According to r²SCAN+U, V2SiO4 in #62 has a cell volume per atom of 11.1 A^3/atom.
According to r²SCAN, a (1 0 0) slab of Cr2W3O12 in #60 (on: cation) has a CO adsorption energy (ΔE_ads) at a cationic metal or metalloid center of -0.83 eV, a H2O adsorption energy (ΔE_ads) at a cationic metal or metalloid center of -1.22 eV and a CO adsorption energy minus H2O adsorption energy on a metal/metalloid cation of 0.39 eV.
At the r²SCAN+U ΔSCF, scaled to measurement level, Sr5(PO4)3Cl in P63/m shows an estimated lowest Eu²⁺ 4f→5d absorption energy of 2.95 eV.
According to band alignment in G0W0 (on r²SCAN's bands), a (0 1 0) slab of AlGeAsO6 in #31 has an IP (G0W0) of 9.83 eV and an electron affinity χ of the lowest-energy surface from G_0W_0 of 5.65 eV.
At the HSE level, HfSi2N4 in #166 shows a cell volume per atom of 11.5 A^3/atom.
According to r²SCAN, Sr5Bi2O2 in #123 has a cell volume per atom of 28.9 A^3/atom.
According to r²SCAN, TaNb4S4 in #160 has a heat of formation of -0.93 eV atom⁻¹.
According to r²SCAN, K2VSeO5F in #14 has a stabilisation energy of the self-trapped hole relative to the delocalised hole of 0.98 eV and an energy of the self-trapped hole level above the valence band maximum of 2.58 eV.
At the r²SCAN level, PbGd2ZrO7 in #74 shows a density of 7.94 g/cm³, an energy relative to competing phases of 17 meV per atom and a cohesive energy (E_coh) of 6.30 eV atom⁻¹.
At the r²SCAN level, Li4Zn3S5 in #119 shows a heat of formation of -1.23 eV atom⁻¹.
At the r²SCAN+rVV10 level, CsZr3InBi4 in #191 shows a compression modulus of 27 GPa.
According to HSE, ZnBeF4 in #63 has a theoretical E_g of 7.62 eV.